DFT results

Compound  Space group  Case  Method  Remark  Equilibrium activation energy of diffusion by Pd vacancies, from its most stable site (Pd-rich) [eV]  Equilibrium activation energy of diffusion by Pd vacancies, from its most stable site (Si-rich) [eV]
Pd2Si  P-62m, hexagonal  Zn solute, Δμi ≤ 0 and vacancy E_f ≥ 0 as the only bounds on the rich limits, no limits from other compounds  DFT-r2SCAN  this method missed its lab check  5.02  1.54